{"compound": "KLi6BiO6", "space_group": "R-3m", "system": "Sb substituting for Bi, 1 in 4", "method": "PBEsol", "calculated widest gap near the Fermi level [eV]": 1.848, "calculated gap between filled and empty levels [eV]": 1.848}
{"compound": "UBC", "space_group": "Cmcm", "system": "(100) surface, 3.6 Å film", "method": "MACE-MPA-0 (machine-learned potential)", "surface energy [J/m²]": 2.09}
{"compound": "La2Pt3ZnSn4", "space_group": "P-4m2", "method": "PET-MAD-S 1.6 (machine-learned potential)", "volume [Å³ per atom]": 22.7}
{"compound": "Mo2SSeTe2", "system": "Cl substituting for Se in a sheet, 1 in 6", "method": "PBEsol", "remark": "doubtful", "work function [eV]": 3.91}